Formula; Case; Theory; Remark; Result
amorphous SiBCN with 8 at.% H (Si28B24N54C8H10 model); reaction Si-N + H2 → Si-H + H-N of one molecule with one Si-N bond, lowest found in a search over such bonds; PBE0-D3(BJ) on r2SCAN+rVV10 geometries; "the same calculation in r2SCAN+rVV10 missed its lab check on reaction energies; the glass is a bond-switching model; this glass's gap and easiest reactions may be those of defects"; reaction energy ΔE referenced to the isolated molecule and the bare glass, negative if favorable -1.97 eV
non-crystalline In–Ga–Zn oxide with [In]:[Ga]:[Zn] = 10:1:1; "In atom (bonded to 5 O and 1 H; to 6 O without the defect; 2.31 Å from the defect) at an O vacancy holding two H (charge +2; as one H on metal and a hydroxyl; the missing O was bonded to 4 In; nearest metals In at 2.1 Å, In at 2.2 Å, In at 2.3 Å, In at 2.3 Å and In at 3.4 Å)"; LAK on r2SCAN geometries; "such values missed their lab check, which had only other elements; a learned potential made the glass"; ¹¹⁵In C_Q 147 MHz
clean amorphous InGaZnO4 surface; "surface Zn atom (bonded to 3 O, and to F of the adsorbate; 1.5 Å below the adsorbate-free surface's top heavy atom) beside intact adsorbed MoF6, coverage 0.86 per nm²"; PBEsol ΔSCF on r2SCAN+rVV10 geometries; "its lab check passed, but had no case like this; one small patch, and a learned potential made the glass; partly dissociated, with a bond stretched by over 18%; a bond of the surface opens"; Zn 2p3/2 BE shift from the substrate signal 0.39 eV
vacuum-separated Hf0.5Zr0.5O2 (010) slab containing 6 cation layers and constructed from the monoclinic structure (space group P21/c); Hf and Zr in alternate planes, 2×1 cell, bare; HSE06 on r2SCAN+rVV10 geometries; "this method missed its lab check; the k-mesh can miss a band edge"; IE from the bulk valence band edge (two-face mean) 8.91 eV
clean (110) facet of W; "reaction Ru(tmm)(CO)3 → C7H5O3Ru* + H* (by C-H scission; Ru(tmm)(CO)3 = tricarbonyl(trimethylenemethane)ruthenium) at a full inhibitor layer of 3-hexyne (bound by hexyne → C6H9* + ½ H2; 3.4 per nm²), 1.48 nm² cell"; optB88-vdW//r2SCAN+rVV10; not checked against measurements; reaction energy from the separated reactants to the adsorbed products 1.61 eV
gas-phase reaction Ru(dmpd)2 → Ru(CH3C(CH2)CHC(CH2)CH2) + Hdmpd; Hdmpd: 2,4-dimethyl-1,3-pentadiene, dmpd: 2,4-dimethylpentadienyl; transition-state theory on PBE0-D3(BJ) with Lindemann falloff; "the same calculation in ωB97M-V missed its lab check on main-group rates; the saddle lies below the separated products"; log k upper limit (base 10, k in s⁻¹) at 300 °C and 100 Pa N2 -13.8
amorphous In-Ga-Zn oxide (In:Ga:Zn = 2:1:2); O atom (bonded to 2 Ga and 1 Zn at 1.84 to 1.96 Å), defect-free, quenched sample 3; LAK on r2SCAN geometries; "such values missed their lab check; a learned potential made the glass"; electric quadrupole coupling constant C_Q of the O-17 nucleus 4.15 MHz
Te vacancy in freestanding monolayer GaTe; -; HSE06 hybrid DFT; such sites, shapes and spins missed their lab check; "total spin magnetization for charge state +2 0.0 μB; total spin magnetization for charge state +1 1 μB; total spin magnetization for charge state 0 0.0 μB; total spin magnetization for charge state -1 1 μB; total spin magnetization for charge state -2 0.0 μB"
amorphous In-Ga mixed oxide with a molar In-to-Ga ratio of 1:1; "O atom (bonded to 3 In and 1 Ga; 3.84 Å from the defect) at an O vacancy (charge +2; the missing O was bonded to 3 In and 1 Ga; nearest metals In at 2.2 Å, Ga at 2.3 Å, In at 2.5 Å, In at 2.6 Å and Ga at 3.8 Å)"; HSE06 on r2SCAN geometries; "such values missed their lab check; a learned potential made the glass"; electric quadrupole coupling constant C_Q of the O-17 nucleus 3.83 MHz
clean (0001) facet of Ru; "reaction Hf(NEtMe)4 → C12H31HfN4* + H* (by C-H scission; Hf(NEtMe)4 = tetrakis(ethylmethylamido)hafnium) at a full inhibitor layer of ethanol (bound by EtOH → C2H5O* + ½ H2; 5.7 per nm²), less one molecule per cell,, 1.57 nm² cell"; rev-vdW-DF2//r2SCAN+rVV10; not checked against measurements; "E_TS − E(separated reactants) 0.42 eV; activation energy E_a referenced to the adsorbed state 1.06 eV; change in transition-state energy due to the inhibitor (inhibited − uninhibited, most favorable site on each) 3.12 eV; reaction energy from the separated reactants to the adsorbed products -0.28 eV"
monolayer MoS2, after adsorbing 2.9 O per nm²; removal of one surface atom as MoO3(g), 1.40 nm² cell; rev-vdW-DF2//r2SCAN+rVV10; "not checked against measurements; an upper bound; its electronic state is in doubt; this coverage is unstable against its neighbours, or a lower structure was missed"; lowest-energy removal cost among the sites examined, any ligands taken off the surface 4.56 eV
w-AlN:Sb with Sb at 33.3% of cation sites; stress-free, one quasi-random Al32Sb16N48 cell; r2SCAN meta-GGA; "the same calculation in r2SCAN+rVV10 missed its lab check; the gap is narrow, which makes responses unsure"; "high-frequency dielectric constant perpendicular to the c axis 9.17; high-frequency relative permittivity ε_∞ along c 8.26"
H-covered Si(001)-2×1; "reaction GaCl3(g) + H* → GaCl2* + HCl(g) (exchange with a surface group; the two bonds swap partners) at a surface Si atom, 2.36 nm² cell"; RPBE//r2SCAN+rVV10; not checked against measurements; "E_a (relative to the adsorbed state) 1.26 eV; saddle-point energy relative to the separated reactants 1.39 eV; reverse activation energy from the adsorbed products 0.79 eV; E_a,overall incl. desorption (largest energy increase from any state to a later one) 1.39 eV"
gas-phase dissociative electron attachment e⁻ + GeMe3(NCO) → GeMe2(NCO) + CH3⁻; -; PBE0-D3(BJ)//ωB97X-D3(BJ); not checked against measurements; thermochemical threshold at 0 K 3.40 eV
gaseous La(iPrCp)2; name: bis(isopropylcyclopentadienyl)lanthanum; ωB97M-V//ωB97X-D3(BJ); "a ground state's spin is unsure; spin-contaminated"; "La 6s character of the added electron's orbital in the geometry-optimised anion 49 %; La 5d character of the added electron's orbital in the geometry-optimised anion 18 %; C 2p character of the added electron's orbital in the geometry-optimised anion 4 %; fraction of the excess-electron orbital not spanned by the occupied free-atom shells at the anion equilibrium geometry 28 %; r.m.s. radius of the attached electron's orbital in the geometry-optimised anion 3.5 Å"
polar o-phase (Pca21) ZrO2 (111) film with 3 layers of metal ions and vacuum on both sides; polar axis c, with 4 H2O taken up on each face per 46 Å² cell; one-shot HSE06 on r2SCAN+rVV10 orbitals and geometries; not checked against measurements; E(parent bulk) − E(monoclinic P21/c bulk) 62.4 meV per cation
Ge(001)-(2×1):Cl surface, apart from the reacting sites; reaction H* + H* → H2(g) (recombinative desorption) at the two atoms of one dimer (Ge-H and Sn-H), 2.56 nm² cell; rev-vdW-DF2//r2SCAN+rVV10; "not checked against measurements; the surface rearranged as it relaxed"; "reaction energy with products at infinite separation 0.51 eV; ΔE_rxn (adsorbed products, before desorption) 0.41 eV; desorption energy of the gaseous product 0.11 eV"
uncovered (0001) face of cobalt; "surface Co atom (bonded to 9 Co, and to Cl of the adsorbate; 0.1 Å above the adsorbate-free surface's top heavy atom; one of 4 alike) beside intact adsorbed HfCl4, coverage 1.19 per nm²"; r2SCAN+rVV10; -; "shortest Co–Co bond length 2.42 Å; max. Co-Co bond distance 2.50 Å; length of the Co-Cl bond to the adsorbed species 2.57 Å"
second transition state in the aqueous oxidation of the Si-Si bond of Si(SiH3)2(OH)-SiH3 (a cluster model of silicon) by HO2⁻; "2 further explicit waters, etchant at 1 mol/L, multistep oxidation; at this point: Si-O forms, Si-Si breaks, O-O breaks and H transfer"; ωB97M-V/SMD//B3LYP-D4; -; "WBI(Si–Si_leaving) 0.64; charge of the central Si in Knizia's intrinsic atomic orbital scheme 0.80 e; IAO charge on the leaving Si 0.23 e"
adlayer of Me-amd on Ru/Si-terminated CsCl-type RuSi(110); 0.97 nm² cell, Me-amd: N,N'-dimethylacetamidinate; RPBE//rev-vdW-DF2; not checked against measurements; "average formation energy ΔE_form per adsorbed species at 1.0 adsorbates/nm², with gaseous CH4, NH3 and H2 as references 5.22 eV; average formation energy ΔE_form per adsorbed species at 2.1 adsorbates/nm², with gaseous CH4, NH3 and H2 as references 5.32 eV; average formation energy ΔE_form per adsorbed species at 3.1 adsorbates/nm², with gaseous CH4, NH3 and H2 as references 5.65 eV; average formation energy ΔE_form per adsorbed species at 4.1 adsorbates/nm², with gaseous CH4, NH3 and H2 as references 6.62 eV"
interstitial H at the Σ7 (321)[-111] symmetric tilt grain boundary in CsCl-type NiAl; 1.09 solute atoms per nm²; LAK + Landauer transport; "the same calculation in r2SCAN missed its lab check on pure metals' clean boundaries; may not be converged"; "Δγ_GB (specific resistance change from the clean GB) -0.021 fΩ m²; resistance–area product (RA) 0.769 fΩ m²; electron reflection coefficient R (mean) 44.5 %; conductance per area from the Landauer formula 0.5785 ×10¹⁵ S/m²"
Si nitride Si-N scission by HF (Si(NH2)2(OH)-NHSiH3 cluster, aqueous phase); 3 further explicit waters, etchant at 1 mol/L, associative path; r2SCAN-D4/SMD//B3LYP-D4; "this method missed its lab check; probably overstates the barrier, as another protonated group would leave first; ωB97M-V's Si-N barriers are far below those from measured etch rates"; "Gibbs energy of activation at 25 °C taken as the largest increase from the reactants or any preceding minimum 43.0 kJ/mol; base-10 logarithm of the per-bond Eyring rate in s⁻¹ at 25 °C and an etchant concentration of 1 mol L⁻¹ 5.3"
amorphous Al2O3 sandwiched between two W(110) electrodes; "Al atom (bonded to 3 O at 1.81 to 2.02 Å and 1 W at 2.69 Å; 2.6 Å into the amorphous Al2O3 from the electrode's outer plane) in a stack"; LAK ΔSCF on r2SCAN geometries; "atoms' shifts narrowly missed their lab check; one small model of the interface; the stack has a lower, rebuilt form; the oxide's binding energies are probably too high"; Al 2p CEBE (zero at E_F, scale calibrated to one measured line) 73.85 eV
amorphous In-Ga oxide (In:Ga = 1:5); "O atom (bonded to 1 In and 2 Ga; 2.97 Å from the defect) at interstitial H (charge +1; as a hydroxyl; nearest metals Ga at 2.4 Å, Ga at 2.5 Å, In at 2.7 Å, Ga at 2.8 Å and Ga at 3.0 Å)"; r2SCAN meta-GGA; "such values missed their lab check; a learned potential made the glass"; "electric quadrupole coupling constant C_Q of the O-17 nucleus 5.55 MHz; η_Q 0.16"
amorphous Ga-Zn oxide (Ga:Zn = 1:2); "O atom (bonded to 4 Zn; 3.16 Å from the defect) at an O vacancy holding one H (charge +1; as H on metal; the missing O was bonded to 1 Ga and 3 Zn; nearest metals Ga at 1.8 Å, Zn at 1.9 Å, Zn at 2.4 Å, Zn at 3.0 Å and Zn at 3.2 Å)"; LAK on r2SCAN geometries; "such values missed their lab check; a learned potential made the glass"; electric quadrupole coupling constant C_Q of the O-17 nucleus 1.89 MHz
gas-phase negative ion formation via e⁻ + IrH(PF3)4 → Ir(PF3)4 + H⁻; -; ωB97M-V//ωB97X-D3(BJ); not checked against measurements; thermochemical threshold at 0 K 2.88 eV
the aqueous cleavage of the Si-N bond of Si(NH2)3-N(SiH3)2 (a cluster model of silicon nitride) by HF with H3PO4; 3 further explicit waters, etchant at 1 mol/L, its parts already together, associative path; ωB97M-V/C-PCM//B3LYP-D4; this method missed its lab check; "G(reactant complex) − G(separated reactants) at 25 °C 13.7 kJ/mol; ΔG of TS1 for Si-F bond formation at 25 °C with respect to the separate reactants 14.5 kJ/mol; ΔG for forming the first intermediate, an adduct, from the separate reactants at 25 °C -34.0 kJ/mol; ΔG of the second intermediate vs. separated reactants (adduct, 25 °C) -56.4 kJ/mol; ΔG(separated reactants → TS3, 25 °C) for Si–O formation coupled with 2 H transfers -17.6 kJ/mol; free energy of adduct intermediate IM3 with respect to the isolated reactants at 25 °C -118.4 kJ/mol"
non-crystalline In–Ga–Zn oxide with [In]:[Ga]:[Zn] = 4:1:1; "H atom (neighbours Zn at 1.67 Å (which has 3 O), In at 2.14 Å (5 O); nearest O at 2.39 and 2.71 Å) at an O vacancy holding one H (charge 0; as H on metal; the missing O was bonded to 3 In and 1 Zn; nearest metals In at 1.9 Å, Ga at 1.9 Å, In at 2.5 Å, In at 3.0 Å and Zn at 3.0 Å)"; r2SCAN meta-GGA; "a learned potential made the glass; the structure isn't a minimum in HSE06; it may ionize in a larger cell; this form is never the stable one in HSE06"; local s spin magnetization inside the PAW sphere 0.025 electrons
an O vacancy with added F near the interface of amorphous HfO2 on amorphous InGaZnO4; 1.9 Å into the amorphous HfO2 from interface 1; HSE06 hybrid DFT; "one site in one model; includes a wider rearrangement of the stack; a lower structure may be missing; not checked against measurements"; "binding energy relative to interstitial F 5.5 Å into amorphous HfO2, bound positive, Fermi level at the amorphous InGaZnO4 valence band edge -3.07 eV; E_B, positive when bound, relative to interstitial F 5.5 Å deep in amorphous HfO2, E_F at the centre of the amorphous InGaZnO4 gap -0.45 eV; energy to release F to an interstitial site 5.5 Å into amorphous HfO2, Fermi level at the CBM of amorphous InGaZnO4 0.65 eV"
H on Se's site in free-standing monolayer InSe; -; dielectric-dependent range-separated hybrid r2SCAN; such values missed their lab check; "(+/0) level relative to the valence band maximum 1.78 eV; (+/0) level's depth below the conduction band minimum 1.40 eV; ε(+1/0) vs. vacuum -5.17 eV; (0/-) level relative to the valence band maximum 2.10 eV; (0/-) level's depth below the conduction band minimum 1.07 eV; ε(0/-1) vs. vacuum -4.84 eV"
a-SiO2 (4.1 OH/nm²); "C atom (in a molecule with no bond to the surface; bonded to 3 H and C) of intact adsorbed MeCHO, coverage 0.69 per nm²"; r2SCAN on r2SCAN+rVV10 geometries; "one small patch, and a learned potential made the glass; the surface is metastable, as it has a lower form; at best metastable, as a reacted form is lower"; "Bader atomic charge q(C) in the electronic ground state -0.02 e; QTAIM charge of C in the presence of the core hole, including the hole's charge -1.18 e; Bader electrons gained by the adsorbate upon core-hole creation (overestimates the charge transfer) 0.07"
gas-phase reaction Hf(MeCp)(OiPr)3 → Hf(MeCp)(OiPr)2 + OiPr; -; a collision-limit estimate on ωB97M(2)//PBE0-D3(BJ); not checked against measurements; "log₁₀ of the upper-bound high-pressure-limit rate coefficient in s⁻¹ at 200 °C -32.9; log₁₀ of the upper-bound high-pressure-limit rate coefficient in s⁻¹ at 300 °C -23.7; log₁₀ of the upper-bound high-pressure-limit rate coefficient in s⁻¹ at 400 °C -17.1"